Ti3Ta2NbCu3Ru3 [Cmm2, No. 35] / PET-OMat-S (machine-learned potential) (remark: without LO-TO splitting) / highest phonon wavenumber at q = 0 (without LO–TO splitting): 282 cm⁻¹
KNaTeBr4Cl2 [C2, No. 5] / r2SCAN meta-GGA (remark: without LO-TO splitting) / highest phonon wavenumber at q = 0 (without LO–TO splitting): 246 cm⁻¹